First-principles data

As1 Ge1 P1 in C2 was studied in r2SCAN+rVV10, where its electron mass 9° off the c-axis equals 0.37 m0, its effective mass of electrons along the crystallographic b axis equals 0.38 m0 and its m$_e$* at 9° from the (100) plane normal equals 0.75 m0. Within r2SCAN+rVV10, I2 K2 Rb2 S1 in I4/mmm is found to have an effective mass of electrons in the (001) plane of 0.39 m0 and an electron effective mass along [001] of 0.44 m0. Within r2SCAN+U, Li3VCl6 in C2 is found to have an effective mass of electrons along the crystallographic b axis of 11 m0, a m$_e$* (7° from [101]) of 12 m0 and a m$_e$* (7° from [10−1]) of 13 m0. Within r2SCAN+rVV10, Br1 F1 I1 La1 in R3m is found to have an effective mass of electrons in the (001) plane of 5.1 m0. Within r2SCAN+rVV10, Ag1 Ba1 Te3 Y1 in P2$_1$/m is found to have an effective mass of electrons along the crystallographic b axis of 0.27 m0, a m$_e$* (3° from [100]) of 0.35 m0 and an electron effective mass at 3° from the normal to the ab plane of 7.2 m0. K6 O5 Pb2 in P-1 was studied in r2SCAN meta-GGA, where its m$_e$* (4° from [100]) equals 0.67 m0, its electron mass 17° off the c-axis equals 2.3 m0 and its electron effective mass at 17° from the normal to the ac plane equals 3.1 m0. Within r2SCAN+rVV10, C13H14N2O6S in P-1 is found to have an electron mass 6° off the c-axis of 3.3 m0, a m$_e$* (18° from [1−10]) of 11 m0 and a m$_e$* (12° from [110]) of 32 m0. C$_{16}$H$_8$F$_6$O$_6$S$_2$ in P-1 was studied in r2SCAN+rVV10, where its effective mass of electrons along the crystallographic a axis equals 0.95 m0.